First-principles data

formula  space group  system  method  remark  surface energy γ [J m⁻²]
Nb4AuAlC2  P-6m2  (11-20)-oriented surface, 6.2 Å film  DFT-PBEsol  doubtful: the cells may differ in a second way, such as a distortion that only some of them made, so their differences needn't come from the stated change  2.69
BaCu2Ga5  Immm  (010) surface, 14.2 Å film  DFT (r2SCAN)  -  0.91
NiAgCu4  P-3m1  (10-10) surface, 6.7 Å film  DFT-PBEsol  -  1.64
KSnF3  R-3  (10-11) surface, 21.4 Å film  DFT (r2SCAN)  -  0.28
Rh3Ni2CuAl6  C2/m  (001)-oriented surface, 6.2 Å film  hybrid DFT (HSE06)  doubtful: it includes the strain energy of another functional's geometry  1.73
Nb2Mo3  R-3m  (0001)-oriented surface, 9.2 Å film  r²SCAN+rVV10  -  3.76
Pt5Ag  P4/mmm  (110)-oriented surface, 7.8 Å film  DFT (r2SCAN)  -  1.89
WMo2AlN4  P3m1  (11-20)-oriented surface, 4.4 Å film  DFT-PBEsol  -  1.62
Au7Ag2  P-31m  (10-10)-oriented surface, 8.6 Å film  hybrid DFT (HSE06)  doubtful: it includes the strain energy of another functional's geometry  0.94
CaY2Pd  P4/mmm  (110) surface, 10.0 Å film  DFT-PBEsol  -  0.82
Zn2Ge3O8  C2/m  (100)-oriented surface, 4.8 Å film  DFT (LDA)  doubtful: it includes the strain energy of another functional's geometry  0.67
La5PtZn4  P4/mmm  (110)-oriented surface, 5.2 Å film  hybrid DFT (HSE06)  doubtful: it includes the strain energy of another functional's geometry  0.85